Calculated properties

At the r²SCAN level, F interstitial at the coincidence-site-lattice interface between IrAl(110) and O-terminated α-SiO2(0001) (quartz) (most stable interstitial site, 1.27 nm² per solute atom, 10:6 coincidence of surface unit cells, 0° in-plane rotation, strain in SiO2 of 1.4% and -0.6%) (remark: not checked against measurements; an idealized interface, with no sites tried inside the SiO2; the partner has distorted; the host has moments that may be an artifact) shows a segregation energy relative to an interstitial site in bulk IrAl (negative = favourable) of -5.69 eV.